compound	system	functional	remark	²⁹Si isotropic hf coupling (A_xx + A_yy + A_zz)/3 [MHz]	b(²⁹Si) (A∥ = a + 2b) [MHz]
3C-SiC	B–B defect pair (BC–BC), 3C polytype, charge +1, spin 1/2, about Cs symmetry, nucleus: Si with 3 C at 1.86 to 1.90 Å and 1 B at 2.14 Å, 2.14 Å from the atom with the most spin, mean of 2 alike	DD-PBE0 on HSE06 geometries	probably depends on the cell's size; the isotropic part lacks core polarization	-2.64	-4.72
zircon-type HfSiO4	H–P defect pair (H_i–P_Si), charge -1, spin 1/2, about C1 symmetry, nucleus: Si with 4 O at 1.63 to 1.64 Å, 3.32 Å from the atom with the most spin	DD-PBE0 on HSE06 geometries	this charge is never the stable one; the isotropic part lacks core polarization	2.63	-1.12